{"formula": "breakup of surface-bound HCHO into surface-bound CH2 and O fragments on (021)-oriented, Si-terminated C49 TiSi2 (crystal axes chosen so that a < c < b)", "xc": "harmonic transition-state theory on r2SCAN+rVV10//rev-vdW-DF2", "remark": "the same calculation in rev-vdW-DF2 missed its lab check on barriers; the surface itself rearranges", "log10 k_fwd (s⁻¹) at 200 °C": 6.7, "log10 k_fwd (s⁻¹) at 300 °C": 7.9, "log10 k_fwd (s⁻¹) at 400 °C": 8.7}
{"formula": "CH3CH(CH3)NC(CH3)NC(CH2)CH2* + O* → CH3C(CH3)NC(CH3)NC(CH2)CH2* + OH* step on the (111) surface of Cu", "xc": "harmonic transition-state theory on r2SCAN+rVV10//rev-vdW-DF2", "remark": "the same calculation in rev-vdW-DF2 missed its lab check on barriers", "log10 k_fwd (s⁻¹ per site, unit coverages) at 200 °C": 2.1, "log10 k_fwd (s⁻¹ per site, unit coverages) at 300 °C": 4.0, "log10 k_fwd (s⁻¹ per site, unit coverages) at 400 °C": 5.4, "log₁₀(k_−1/s⁻¹), reverse step, per site with θ = 1 for each reacting adsorbate, T = 300 °C": 4.3}